DFT results

1. Ti2Al (Pnma), (001) surface, 12.6 Å film: DFT-r2SCAN calculated band gap 0.0 eV
2. Rh3CuGa4 (I4/mmm), (100) face, 4.0 Å thin film: DFT-HSE06 calculated band gap 0.0 eV
3. CaIrAu (Imma): DFT-HSE06 calculated band gap 0.0 eV
4. Y2RhZn6 (P-3m1), (11-20) face, 11.1 Å thin film: DFT-HSE06 calculated band gap 0.0 eV
5. BaLaAu2Sn2 (P-3m1), (11-20) surface, 4.8 Å film: DFT-HSE06 calculated band gap 0.0 eV
6. Ta2Nb2Mn (I4/mmm), (101) surface, 12.4 Å film: r2SCAN+rVV10 calculated band gap 0.0 eV
7. NaCN4H3O (Pmma), 2D form, thickness 1 layer: DFT (LDA) calculated band gap 4.8 eV
8. Mg3Au2In (P4/mmm): DFT-HSE06 calculated band gap 0.0 eV
9. Hf2WIrO8 (Cmm2): HISS calculated band gap 0.0 eV
10. Sn4Si3C (Cm): DFT-HSE06 calculated band gap 0.0 eV
11. Sn4CdHg3Se8 (R3m): SCAN0 calculated band gap 1.6 eV
12. Sr2IrN2 (I4/mmm), (001) face, 6.2 Å thin film: HSEsol calculated band gap 0.0 eV
13. Ca4GeTeSe4 (I4/m): DFT-HSE06 calculated band gap 1.8 eV
14. PdAu4In (C2/m), (100) face, 4.3 Å thin film: DFT-HSE06 calculated band gap 0.0 eV
15. MgLaY, (100) surface slab, ~8 Å thick: HSE12s+SOC calculated band gap 0.0 eV
16. TiSnS4 (Imma), (110) face, 10.0 Å thin film: DFT-HSE06 calculated band gap 1.7 eV